First-principles data

β-Si₃N₄(0001) surface terminated with 6.0 NH₂ and 6.0 NH per nm², band of the scissor of CH2 bonded to C and N (mixed with the antisymmetric deformation of CH3 bonded to C; the higher in wavenumber of 2 such; one mode per cell) at the reacting site before the step N-Hf(NH2)(NEtMe)2* + NH3 → N-Hf(NH2)2(NEtMe)* + HNEtMe (earlier: Hf(NEtMe)4 binds at N-H and loses NEtMe as HNEtMe, then NH3 replaces the grafted group's NEtMe with NH2, releasing HNEtMe), 1.5 nm² supercell | DFT-PBEsol (remark: not checked against measurements) | IR intensity per cell with the field normal to the surface: 0.4 km/mol
hydroxylated (101) face of α-cristobalite SiO₂ with 4.9 OH nm⁻² present as single silanols, band of the O-H stretch of OH bonded to Hf (the lower in wavenumber of 2 such; one mode per cell) at the reacting site before the step O-HfCl(OH)2* + H2O → O-Hf(OH)3* + HCl (earlier: HfCl4 binds at O-H and loses Cl as HCl, then H2O replaces the grafted group's Cl with OH, releasing HCl (twice)), 1.6 nm² supercell | DFT-PBEsol (remark: not checked against measurements) | IR intensity per cell with the field normal to the surface: 25 km/mol
OH-terminated amorphous InGaZnO₄ (6.9 OH nm⁻²), band of the bend of OH bonded to Al and In (the higher in wavenumber of 2 such; one mode per cell) at the reacting site before the step O-H* + O-AlCl2* → (O)2AlCl* + HCl (earlier: AlCl3 monomer binds at O-H and loses Cl as HCl), 1.2 nm² supercell | DFT-PBEsol (remark: not checked against measurements; one small patch, and a learned potential made the glass; other bonds also changed, which the equation doesn't show; rough, from few k-points) | IR band intensity per simulation cell (sum over both field directions parallel to the surface): 68 km/mol
bare buckled-dimer Si(100)-p(2×2) surface, band of the antisymmetric deformation of CH3 bonded to N (mixed with the antisymmetric deformation of CH3 bonded to C; scissor of CH2 bonded to C and N; 10 modes per cell) at the reacting site after the step Hf(NEtMe)4 → Hf(NEtMe)3* + NEtMe*, 1.2 nm² supercell | r²SCAN+rVV10 (remark: not checked against measurements; the product may have lower forms) | IR intensity per cell with the field normal to the surface: 16 km/mol
bare Ir(111), band of the rock of CH3 bonded to N (the 3rd highest in wavenumber of 3 such; 5 modes per cell) at the reacting site after the step Ti(NMe2)4 → Ti(NMe2)3* + NMe2*, 1.0 nm² cell | r²SCAN+rVV10 (remark: not checked against measurements; the product may have lower forms) | IR intensity per cell with the field normal to the surface: 1.2 km/mol
clean (0001) surface of ruthenium, band of the antisymmetric Ru-O stretch of O bonded to C and three Ru (mixed with the skeletal bend at Ru bonded to O and 9 Ru; 2 modes per cell) at the reacting site before the step OMe* + H* → MeOH (earlier: MeOH dissociates at a bond to H), 1.0 nm² supercell | r²SCAN+rVV10 (remark: not checked against measurements) | IR intensity per cell with the field normal to the surface: 0.1 km/mol
clean (0001) surface of cobalt, band of the symmetric Co-O stretch of O bonded to three Co (one mode per cell) at the reacting site after the step MoO2Cl2 → MoOCl2* + O*, 0.8 nm² supercell | DFT-PBEsol (remark: not checked against measurements; the product may have lower forms) | IR intensity per cell with the field normal to the surface: 2.2 km/mol
bare Mo(110), band of the Mo-O stretch of O bonded to C and three Mo (mixed with the skeletal bend at Mo bonded to 10 Mo and O; the lower in wavenumber of 2 such; one mode per cell) at the reacting site before the step OMe* + H* → MeOH (earlier: MeOH dissociates at a bond to H), 1.1 nm² cell | rev-vdW-DF2 (remark: not checked against measurements) | IR intensity per cell with the field normal to the surface: 0.1 km/mol
H/Si₀.₅Ge₀.₅(100)-(2×1) with two H per dimer (one on each atom), band of the Hf-N stretch of N bonded to two C and Hf (mixed with the rock of CH3 bonded to C; 2 modes per cell) at the reacting site after the step Si-H* + Hf(NEtMe)4 → Si-Hf(NEtMe)3* + HNEtMe, 1.2 nm² supercell | DFT-PBEsol (remark: not checked against measurements; one random arrangement of the alloy; the product may have lower forms) | IR intensity per cell with the field normal to the surface: 1.6 km/mol
hydroxylated α-Al2O3(0001), with 15.3 bridging OH per nm², band of the rock of CH3 bonded to Si (mixed with the antisymmetric Si-C stretch of CH3 bonded to Si; the 3rd highest in wavenumber of 3 such; 2 modes per cell) at the reacting site before the step O-SiMe3* + TiCl4 → O-TiCl3* + SiMe3Cl (earlier: SiMe3(NMe2) binds at O-H and loses NMe2 as HNMe2), 1.4 nm² cell | rev-vdW-DF2 (remark: not checked against measurements) | IR intensity per cell with the field normal to the surface: 17 km/mol
hydroxylated (001) surface of monoclinic HfO₂ with 7.6 bridging OH groups per nm², band of the O-H stretch of OH bonded to two Hf (one mode per cell) at the reacting site before the step O-H* + O-MoO2Cl* → (O)2MoO2* + HCl (earlier: MoO2Cl2 binds at O-H and loses Cl as HCl), 1.1 nm² supercell | rev-vdW-DF2 (remark: not checked against measurements) | IR intensity per cell with the field normal to the surface: 28 km/mol